Calculated properties

Formula & Space group & Case & Functional & Remark & Result \\
\hline
CsRbIn$_{2}$I$_{6}$ & Cm & - & DFT-r2SCAN & - & lowest optical phonon at the zone centre (negative if imaginary) 15.35 cm⁻¹ \\
pyrite-type PtP$_{2}$ & Pa$\bar{3}$ & - & MACE-MPA-0 (machine-learned potential) & - & energy of formation -0.70 eV per atom \\
Ca2FeAgO6 & R-3 & - & PBEsol+SOC & - & net moment 0.33 μB per atom \\
Mg$_{3}$BN$_{3}$ & P4/mmm & under an applied pressure of 15 GPa & B1WC & - & calculated band gap 1.22 eV \\
Ru$_{3}$Zn & I4/mmm & - & DFT-HSE06 & - & elastic constant C13 201.3 GPa; elastic constant C33 399.2 GPa; elastic constant C44 133.2 GPa; Poisson's ratio (Hill average) 0.333; longitudinal speed of sound in a polycrystal 5.984 km/s; transverse speed of sound in a polycrystal 2.994 km/s \\
KCdYF6 & P312 & - & PET-MAD-S 1.6 (machine-learned potential) & - & bulk modulus 28 GPa \\
RbHS & R3m & - & HSE06+BSE & - & binding energy of the lowest direct exciton 0.774 eV; energy of the lowest bright exciton 3.442 eV; refractive index at 589 nm with excitons 1.900 \\
Hg$_{3}$ZnSe$_{3}$Te & R3m & - & PET-OMAD-S (machine-learned potential) & - & energy of formation -0.27 eV per atom \\
AcZn$_{2}$PN$_{4}$ & I$\bar{4}$2m & +0.75% (100) biaxial strain & DFT-PBEsol & - & volume 12.4 Å³ per atom \\
Cu2In & Cmcm & at 2 GPa & MS-B86bl & - & volume 14.6 Å³ per atom \\
NaCuS & F$\bar{4}$3m & - & HSEsol & - & calculated smallest direct gap 1.474 eV \\
Al$_{2}$NP & R3m & - & DFT-PBEsol & - & volume 15.0 Å³ per atom \\
K$_{3}$Au$_{2}$I & P4/mmm & - & DFT (LDA) & - & calculated band gap 0.31 eV \\
AgCuIn$_{2}$ & Amm2 & - & optB88-vdW & - & density of states within about 0.2 eV of the Fermi level 0.302 states/eV per atom \\
SnGe$_{6}$C & R3m & - & GAM & - & volume 23.0 Å³ per atom \\
Cs$_{2}$TlVSe$_{4}$ & I$\bar{4}$2m & uniaxial [110] strain of -1.5% & GLLB-SC & - & calculated smallest direct gap 2.789 eV \\
Ta$_{3}$TiV$_{2}$C$_{6}$ & P4mm & - & PET-OMat-S (machine-learned potential) & - & shear modulus (Hill average) 182.6 GPa; Young's modulus (Hill average) 453.3 GPa; elastic constant C11 532.7 GPa; elastic constant C12 212.9 GPa; elastic constant C13 134.9 GPa; elastic constant C33 597.3 GPa \\
RaSrSe$_{2}$ & R$\bar{3}$m & - & DFT-HSE06 & - & volume 35.1 Å³ per atom \\
Au2Al2STeSe2 & C2 & - & DFT-PBEsol & doubtful & mean electronic relative permittivity 9.600; long-wavelength refractive index (mean over directions) 3.098 \\
Zr$_{2}$PdSb$_{3}$ & P$\bar{4}$m2 & +1.5% (001) biaxial strain & DFT-r2SCAN & - & strain normal to the (001) plane -1.286 % \\
ZnAl$_{2}$Se$_{4}$ & P$\bar{4}$2m & - & MS2 & doubtful: it includes the strain energy of another functional's geometry & energy of formation -0.88 eV per atom \\
H$_{2}$Pb$_{2}$SOI$_{2}$ & Cm & - & rVV10 & without LO-TO splitting & top optical phonon 3558 cm⁻¹ \\
Nb$_{3}$Cu & Cmmm & - & DFT-HSE06 & - & density of states within about 0.2 eV of the Fermi level 0.630 states/eV per atom; mean Fermi velocity 4.988 10⁵ m/s \\
ZrVAs$_{2}$ & P6$_{3}$mc & - & DFT-r2SCAN & not the ground state & energy of formation -0.95 eV per atom \\